HfMo7 (space group Im-3m); r²SCAN; shear modulus: 109 GPa; Young's modulus: 285 GPa; Poisson ratio: 0.31; density: 10.9 g/cm³; hydrostatic bulk modulus: 247 GPa; universal anisotropy index: 0.34